Calculated properties

Formula	Space group	System	Functional	Remark	Work function φ [eV]
In5P2Sb3	Immm	(010) surface, 5.8 Å film	BEEF-vdW	-	4.91
Pt₄HfS₂Se₈	-	Sb substitutional on Se (site 6 of 8) in a sheet, 1 of 16 replaced	TASK	doubtful	5.57
Ta2NbC3	Cmcm	(001) surface, 6.7 Å film	DFT (LDA)	-	3.93
orthorhombic silver trifluoride	Pnma	(001) face, 8.4 Å thin film	DFT (r2SCAN)	-	8.86